Computed values

When N (space group P-1) (at 2 GPa) is calculated with HSE06+D3, the minimum optical phonon frequency ω_min at the Γ point (imaginary modes negative) is 86.91 cm-1.
We ran MACE-MPA-0 (machine-learned potential) on SnHg3Se2Te2 (space group Fmm2) and found that its minimum optical phonon frequency ω_min at the Γ point (imaginary modes negative) is 17.92 cm-1.
When NiAg3 (space group P4/mmm) is calculated with PET-OMat-S (machine-learned potential), the minimum optical phonon frequency ω_min at the Γ point (imaginary modes negative) is 88.17 cm-1.
We ran HSE06 on D03 Fe3Ga (shear strain of +6.75% between the [001] and [110] directions) (remark: doubtful: the cells may be in different spin or electronic states, so their differences needn't come from the stated change) and found that its minimum optical phonon frequency ω_min at the Γ point (imaginary modes negative) is 172.9 cm-1.
When KICl (space group Cm) is calculated with HSE06, the minimum optical phonon frequency ω_min at the Γ point (imaginary modes negative) is 12.32 cm-1.
We ran PET-MAD-S 1.6 (machine-learned potential) on MgRh6Si4 (space group P-6m2) and found that its minimum optical phonon frequency ω_min at the Γ point (imaginary modes negative) is 108.7 cm-1.
When BaTiNb2O8 (space group P-3m1) (-3% strain applied along the [11-20] axis) is calculated with PBEsol, the minimum optical phonon frequency ω_min at the Γ point (imaginary modes negative) is -47.98 cm-1, the direction-averaged optical dielectric constant is 4.256 and the isotropically averaged refractive index n(λ → ∞) is 2.063.
We ran SevenNet-l3i5 (machine-learned potential) on SrCu (space group R-3m) (-1% strain applied along the [0001] axis) and found that its minimum optical phonon frequency ω_min at the Γ point (imaginary modes negative) is 70.91 cm-1.
We ran PBEsol on MoGeO2 (space group C2/m) (-1% biaxial strain in the (010) plane) and found that its minimum optical phonon frequency ω_min at the Γ point (imaginary modes negative) is 72.35 cm-1.
When Li5PS (space group P4/mmm) is calculated with rev-vdW-DF2, the minimum optical phonon frequency ω_min at the Γ point (imaginary modes negative) is 167.8 cm-1.
We ran r2SCAN on HfMo2N (space group P4/nmm) and found that its minimum optical phonon frequency ω_min at the Γ point (imaginary modes negative) is 86.97 cm-1.
We ran PET-OMAD-S+D3(BJ) (machine-learned potential) on AgIn3Sb2Te2 (space group P-4m2) and found that its minimum optical phonon frequency ω_min at the Γ point (imaginary modes negative) is 34.82 cm-1.